Calculated properties

Task: estimate the PBE0-D3(BJ) on r2SCAN+rVV10 geometries result for the reaction Zn-O + HCl → Zn-Cl + H-O of one molecule with one Zn-O bond in a-Zn2SiO4 (at one 1.95 Å bond picked as typical, with the attacked Zn bonded to 4 O, and the leaving O to 1 Si and 2 Zn at angles of 109° and 135° to the bond) (remark: a learned potential made the glass).
Answer: calculated gap of the cell at Γ (before the molecule comes) 4.85 eV

Q: What does PBE0-D3(BJ) on r2SCAN+rVV10 geometries give for the reaction Si-N + CH3OH → Si-OCH3 + H-N of one molecule with one Si-N bond in non-crystalline SiOCN with 11 atom % H (represented by Si40O40N18C10H14) (at one 1.74 Å bond picked for a low transition state, with the attacked Si bonded to 1 O and 3 N, and the leaving N to 3 Si at angles of 110° and 115° to the bond) (remark: the glass is a bond-switching model)?
A: The calculated gap of the cell at Γ (before the molecule comes) is 6.04 eV and the calculated gap of the cell at Γ (with the molecule beside it, before it reacts) is 6.05 eV.

Task: estimate the r2SCAN+rVV10 result for the reaction Zn-O + H2S → Zn-SH + H-O of one molecule with one Zn-O bond in a-InGaZnO4 (at one 2.06 Å bond picked as typical, with the attacked Zn bonded to 5 O, and the leaving O to 1 Ga, 1 Zn and 2 In at angles of 95°, 104° and 125° to the bond) (remark: a learned potential made the glass; the molecule falls apart with no barrier).
Answer: calculated gap of the cell at Γ (in the product) 1.26 eV